Computed values

interstitial H in amorphous InGaZnO4, mean over 6 sites with 2 In + 1 Ga around the hydroxyl's O by HSE06 (remark: a learned potential made the glass; not checked against measurements) -> minimum single-hop proton migration barrier to another O, q = +1 0.58 eV